Crystal	System	Functional	Remark	Number of free carriers per dopant atom in the host bands
MgZnO₂ (Pmc21) with Ge replacing 12.5% of the Zn atoms, i.e. 2.6×10²¹ Ge atoms per cm³	chemically ordered alloy, neutral supercell dopants, host r2SCAN lattice constants, m site symmetry, SOC neglected	r2SCAN	not checked against measurements; the host is distorted throughout the cell; another form is close in energy, and other methods may prefer it; one dopant per cell can't show mixed charge states	0.00
2H-phase WSe₂ (P63/mmc) with 2.08% Te-for-Se substitution (dopant concentration 6.7×10²⁰ cm⁻³)	layered crystal in bulk form, neutral dopant superlattice, r2SCAN+rVV10 cell parameters of the undoped host, SOC excluded	LAK on r2SCAN+rVV10 geometries	not checked against measurements	0.00
InGaZnO4 (R3m) with Sr on 11.1% of the Zn sites (1.4×10²¹ cm⁻³)	crystal with Ga and Zn in separate layers, periodic array of neutral dopants, at the undoped r2SCAN lattice, no spin-orbit coupling	r2SCAN	not checked against measurements	0.00
W-doped α-Ga₂O₃ (R-3c) with 6.25% of the Ga sites substituted (2.6×10²¹ cm⁻³)	periodic charge-neutral doping, pristine r2SCAN lattice constants, SOC not included	r2SCAN	not checked against measurements; one dopant per cell can't show mixed charge states	0.00